DFT results

| Crystal | Space group | System | Method | Remark | Result | measured |
|---|---|---|---|---|---|---|
| WMo2Pt | P4/mmm | - | GGA-PBEsol | - | incompressibility 301 GPa | - |
| In2HfBr2I4 | C2/m | - | LAK | doubtful: it includes the strain energy of another functional's geometry | E_f -1.21 eV/atom | - |
| SnHf3CGe3 | P3m1 | - | HSE | - | average volume per atom 24.9 Å³/atom | - |
| Li2SrI4 | C2/m | - | LC-ωPBE | - | average volume per atom 39.0 Å³/atom | - |
| ZnAlSbTe | R3m | - | AK13 | - | computed minimum direct band gap 2.139 eV | - |
| Ta5Co | Cmmm | - | EAM (force field) | - | average volume per atom 16.9 Å³/atom | - |
| strontium pyrophosphate | C2/m | - | r²SCAN | - | static dielectric constant κ 7.8 | Sr2P2O7 (α, Pnma): static permittivity 7.1 (ceramic, microwave frequency) |
| YAl2N3 | Imm2 | - | r²SCAN | - | E_f -1.51 eV/atom | - |
| WRu3AlGa | I4/mmm | - | PET-MAD-S 1.6 (machine-learned potential) | - | E_f -0.39 eV/atom | - |
| Ge2AlTaO6 | Pmm2 | - | HSE | - | computed minimum direct band gap 3.438 eV | - |
| ScSF | Pnma | - | r2SCAN+D3(BJ)+SOC | - | average volume per atom 16.0 Å³/atom | - |
| Ti5VCN5 | P3m1 | - | LDA | - | density of electronic states g(E) within roughly 0.4 eV on either side of the Fermi level 0.449 states/eV per atom | - |
| ordered HgBr1.5I0.5 | Cm | under 1 GPa pressure | SevenNet-l3i5+D3(BJ) (machine-learned potential) | - | softest optical mode frequency at q = 0 (negative if unstable) 17.58 1/cm | - |
| CaLaAuCu | Amm2 | - | HSE | - | density of electronic states g(E) within roughly 0.2 eV on either side of the Fermi level 0.626 states/eV per atom; average Fermi velocity 4.351 10⁵ m/s | - |
| ScIn2GaN4 | P3m1 | - | HSE | - | computed minimum direct band gap 1.961 eV | - |
| PtSBr2 | P21/m | - | rVV10 | - | directionally averaged hole effective mass (harmonic mean) 1.000 m_e; GH 10.68 GPa; E_VRH 28.10 GPa; Poisson's ratio from the Hill-averaged bulk and shear moduli 0.316 | - |